[hybrid DFT (HSE06)] Ta4ZrRh in P4/mmm: calculated electronic band gap = 0.00 eV
[DFT (r2SCAN)] SrW2O6 in C2/m, -0.5% biaxial strain in the (001) plane: calculated electronic band gap = 1.65 eV
[r2SCAN+rVV10] MgInAlO4 in R3m: calculated electronic band gap = 3.26 eV
[HISS] SnSbAsO6 in P312: calculated electronic band gap = 3.48 eV
[r2SCAN+SOC] AuCu3In2 in Amm2: calculated electronic band gap = 0.00 eV
[hybrid DFT (HSE06)] BaHfSb2O8 in C2/m: calculated electronic band gap = 4.36 eV
[hybrid DFT (HSE06)] Y3PdLiAg in I4/mmm: calculated electronic band gap = 0.00 eV
[M06-SX] SnGe3C2 in P3m1, at 2.5 GPa: calculated electronic band gap = 0.00 eV
[hybrid DFT (HSE06)] Zr2CAs in P63/mmc: calculated electronic band gap = 0.00 eV
[HSE06+D3(BJ)] Cu2SbAsS8 in C2, on the lattice of Cu2SbPS8: calculated electronic band gap = 1.60 eV
[DFT (LDA)] TaTiFe4 in F-43m: calculated electronic band gap = 0.00 eV
[DD-r2SCANH] Au2N2C2SO in Pm: calculated electronic band gap = 3.42 eV